First-principles data

Crystal  Space group  Case  Theory  Result
YTiF6  Fm-3m, #225  -  PBEsol+DMFT  largest long-lived d-shell local moment in the paramagnetic state 0.976 Bohr magnetons; maximum short-time (τ = 0) d-shell moment 1.205 Bohr magnetons
CoNi5Cu4  P4/mmm  -  PBEsol+DMFT  largest long-lived d-shell local moment in the paramagnetic state 1.067 Bohr magnetons; maximum short-time (τ = 0) d-shell moment 1.674 Bohr magnetons; quasiparticle mass enhancement 1/Z 2.246
Pd3Co  P63/mmc, #194  -  PBEsol+DMFT  largest long-lived d-shell local moment in the paramagnetic state 1.873 Bohr magnetons; maximum short-time (τ = 0) d-shell moment 2.014 Bohr magnetons
Ni3Pt4Cu  P4/mmm, #123  ε_[001] = +2%, uniaxial  PBEsol+DMFT  largest long-lived d-shell local moment in the paramagnetic state 0.345 Bohr magnetons; maximum short-time (τ = 0) d-shell moment 1.060 Bohr magnetons; quasiparticle mass enhancement 1/Z 1.550